Computed values

α-cristobalite SiO2(101) slab with single (Q3) silanols at a coverage of 4.9 nm⁻², C atom (in C16H41N4Nb; bonded to 2 H, N and C; C-N 1.46 Å, C-C 1.53 Å; one of 5 alike) of reacted Nb(NtBu)(NEt2)3 (turned into C16H41N4Nb (with H2 from the slab, on O)), at a coverage of 0.61/nm² by r2SCAN on r2SCAN+rVV10 geometries (remark: other products may be lower) → ground-state q_Bader(C) 0.40 e, Q_Bader of C (final state, incl. core-hole charge) -0.74 e, adsorbate's uptake of Bader electrons in response to core ionisation (overstates the charge transfer) 0.12, peak-to-peak variation of the initial-state carbon 1s shift among like atoms 0.36 eV
(0001) face of ruthenium with 25% of its hcp hollows filled by oxygen in a 2×2 superstructure, C atom (bonded to 2 H, C and S) of intact adsorbed EtSH, at a coverage of 0.99/nm² by r2SCAN on r2SCAN+rVV10 geometries → ground-state q_Bader(C) -0.08 e, Q_Bader of C (final state, incl. core-hole charge) -1.09 e, adsorbate's uptake of Bader electrons in response to core ionisation (overstates the charge transfer) 0.56
hydroxylated monoclinic HfO2(-111), with 2.3 terminal OH and 2.3 bridging OH per nm², C atom (bonded to O and Co, and to O of the surface) of intact adsorbed CoCp(CO)2, coverage 0.76 per nm² by r2SCAN on r2SCAN+rVV10 geometries (remark: a bond of the surface opens) → ground-state q_Bader(C) 1.31 e
bare Mo(110), C atom (bonded to 3 H and C; one of 4 alike) of intact adsorbed Si(OEt)4, coverage 0.89 per nm² by r2SCAN on r2SCAN+rVV10 geometries (remark: partly dissociated, with a bond stretched by over 18%; the hole is probably overscreened in this small cell; a charge-transfer final state, so the main line may lie higher) → Q_Bader of C (final state, incl. core-hole charge) -1.11 e, adsorbate's uptake of Bader electrons in response to core ionisation (overstates the charge transfer) 0.51
0.25 ML O(fcc)/Ir(111)-(2×2), C atom (in C5MoO5; bonded to O and Mo; C-O 1.13 Å, C-Mo 2.08 Å) of reacted Mo(CO)6 (split into C5MoO5 (on Ir and O) and CO (on Ir)), at a coverage of 0.98/nm² by r2SCAN on r2SCAN+rVV10 geometries (remark: other products may be lower) → ground-state q_Bader(C) 1.01 e, Q_Bader of C (final state, incl. core-hole charge) 0.36 e, adsorbate's uptake of Bader electrons in response to core ionisation (overstates the charge transfer) 0.99
dimerized Si(100) (2×1) with a monolayer of H, one on each dimer atom, C atom (in C10H14IrO4; bonded to 3 H and C; one of 4 alike) of the adsorbed product of the step Si-H* + Ir(acac)3 → Si-Ir(acac)2* + Hacac, at a coverage of 0.85/nm² by r2SCAN on r2SCAN+rVV10 geometries (remark: the product may have lower forms) → ground-state q_Bader(C) -0.01 e, Q_Bader of C (final state, incl. core-hole charge) -1.12 e, adsorbate's uptake of Bader electrons in response to core ionisation (overstates the charge transfer) 0.14, peak-to-peak variation of the initial-state carbon 1s shift among like atoms 0.19 eV
(0001) surface of β-Si3N4 with NH2 and NH coverages of 6.0 and 6.0 nm⁻², C atom (in C12H27HfO3; bonded to O and 3 C; one of 3 alike) of the adsorbed product of the step N-H* + Hf(OtBu)4 → N-Hf(OtBu)3* + tBuOH, at a coverage of 0.67/nm² by r2SCAN on r2SCAN+rVV10 geometries (remark: the product may have lower forms) → ground-state q_Bader(C) 0.58 e, Q_Bader of C (final state, incl. core-hole charge) -0.51 e, adsorbate's uptake of Bader electrons in response to core ionisation (overstates the charge transfer) 0.11, peak-to-peak variation of the initial-state carbon 1s shift among like atoms 0.12 eV